First-principles data

[rev-vdW-DF2] Cl* on H-precovered, Al/Ni-terminated NiAl(110) (12.8 H/nm²), 0.94 nm² cell: shortest Cl–Al bond length between adsorbate and surface = 2.38 Å